First-principles data

When F⁻-induced Si–C bond scission in Si(OH)3–CH3 (low-k SiCOH cluster model) in aqueous solution (2 further explicit waters, etchant at 1 mol/L, associative path) is calculated with r²SCAN-D4/SMD//B3LYP-D4 (remark: this method missed its lab check), the ΔG of the reactant complex vs. separated reactants (25 °C) is -8.1 kJ mol⁻¹, the free energy of the Si–F bond-forming transition state TS1 relative to the isolated reactants at 25 °C is 42.3 kJ mol⁻¹, the free energy of the adduct intermediate relative to the isolated reactants at 25 °C is 28.3 kJ mol⁻¹, the free energy of the second transition state (Si–C bond breaking and hydrogen transfer) relative to the isolated reactants at 25 °C is 131.3 kJ mol⁻¹ and the Gibbs free energy change from the separated reactants to the product complex at 25 °C is -75.8 kJ mol⁻¹. When acid hydrolysis of the W–O bond in the WO3 cluster model WO2(OH)-OWO2OH by aqueous H3O⁺ (2 further explicit waters, etchant at 1 mol/L, hydrolysis) is calculated with ωB97M-V/SMD//B3LYP-D4 (remark: this method missed its lab check; includes the metal's uptake of water; the metal may hold too few waters; forms with a further bridge, which can be much lower, were left out), the ΔG of the reactant complex vs. separated reactants (25 °C) is -11.0 kJ mol⁻¹ and the Gibbs free energy change from the separated reactants to the product complex at 25 °C is 15.9 kJ mol⁻¹.